Calculated properties

aqueous-phase scission of the hafnium–oxygen bond in Hf(OH)3-OHf(OH)3 (a molecular model for HfO2) by NH3, 3 added explicit waters, c(etchant) = 1 mol/L, via initial addition of the new group to the metal
functional: PBE0-D3(BJ)/SMD//B3LYP-D4
remark: this method missed its lab check; the change with temperature is unreliable; the metal has fewer neighbors than in many solids, so may react far more easily than its film; the metal may hold too few waters; ωB97M-V's barriers on metals are below measured ones; forms with a further bridge, which can be much lower, were left out
log₁₀(k_TST/s⁻¹) per bond (80 °C, [etchant] = 1 M): 3.8

OH⁻-mediated Si–Ge bond scission in the SiGe model cluster SiH3-GeH3 in water, microsolvated by 3 extra waters, 1 mol/L etchant, associative route
functional: LC-ωPBE-D3(BJ)/SMD//B3LYP-D4
remark: this method missed its lab check; the change with temperature is unreliable; ωB97M-V's barriers for Ge and SiGe are far above those from measured etch rates
log₁₀(k_TST/s⁻¹) per bond (80 °C, [etchant] = 1 M): 2.7